DFT results

We ran r2SCAN+rVV10 on the etch step *Cu + *F → CuF(g) (the Cu is an adatom, and takes F from the terrace) on Cu(100) with 1.0 F/nm² on the terrace (1.01 nm² cell) (remark: not checked against measurements) and found that its overall reaction energy to the desorbed products is 3.33 eV, its reaction energy excluding product desorption is 0.06 eV and its product desorption energy is 3.27 eV.